DFT results

CsK2AlAs2 (Ibam); r²SCAN+rVV10; ΔHf -0.64 eV per atom
K3UCl7 (Cm); r²SCAN+U; ΔHf -2.19 eV per atom
Zr2NbAu (P4/mmm); DFT (r2SCAN); ΔHf -0.30 eV per atom
ScPd7Te2 (I4/mmm); DFT (r2SCAN); ΔHf -0.52 eV per atom
AgGaAl2 (C2/c); DFT (r2SCAN); ΔHf 0.05 eV per atom
C12H13NO5 (P21); r²SCAN+rVV10; ΔHf -0.31 eV per atom
LuPd2Si (Pnma); DFT (r2SCAN); ΔHf -0.99 eV per atom
Ba3NiSb2O9 (P63mc); r²SCAN+U; ΔHf -2.34 eV per atom
CaPd4CuGa2 (R-3m); DFT (r2SCAN); ΔHf -0.58 eV per atom
BaFe4As12 (Im-3); DFT (r2SCAN); ΔHf -0.26 eV per atom
Ti2WRh9 (R3m); DFT (r2SCAN); ΔHf -0.55 eV per atom
Ba2Pt4GeSb3 (P-4m2); DFT (r2SCAN); ΔHf -0.87 eV per atom
RbGeVTe3 (P21/m); r²SCAN+rVV10; ΔHf -0.61 eV per atom
Mg14AlSi (P-6m2); DFT (r2SCAN); ΔHf 0.04 eV per atom
SrPr2Se4 (I-42d); r²SCAN+rVV10; ΔHf -2.28 eV per atom
Sc3Rh5 (Cmmm); DFT (r2SCAN); ΔHf -0.82 eV per atom
Li2ScBr5 (Cm); r²SCAN+rVV10; ΔHf -1.73 eV per atom
CsMgCrF6 (P312); r²SCAN+U; ΔHf -3.35 eV per atom
Sc2MgCo2 (Immm); DFT (r2SCAN); ΔHf -0.10 eV per atom
YMgNi4 (F-43m); DFT (r2SCAN); ΔHf -0.34 eV per atom
Cs2Au3H6 (C2/m); DFT (r2SCAN); ΔHf -0.19 eV per atom
C20H14N4O4 (P-1); r²SCAN+rVV10; ΔHf -0.01 eV per atom
CaRhPt2B (P4/mmm); DFT (r2SCAN); ΔHf -0.70 eV per atom
Zr4Fe2Ga5 (P2/m); DFT (r2SCAN); ΔHf -0.40 eV per atom
Li3LaCe2S6 (C2/m); DFT (r2SCAN); ΔHf -2.06 eV per atom
Sc2RuGe (P4/mmm); DFT (r2SCAN); ΔHf -0.71 eV per atom
Zn13Al16 (I-43m); DFT (r2SCAN); ΔHf 0.10 eV per atom
C12H12BiBr3N2 (P-1); r²SCAN+rVV10; ΔHf -0.15 eV per atom
NdIrGe2 (Immm); DFT (r2SCAN); ΔHf -0.87 eV per atom
Ca3Pd3Sn (Cmcm); DFT (r2SCAN); ΔHf -0.74 eV per atom
Y3Ag2Sn (Cmmm); DFT (r2SCAN); ΔHf -0.47 eV per atom
BaAl2GeO6 (C2/c); DFT (r2SCAN); ΔHf -2.86 eV per atom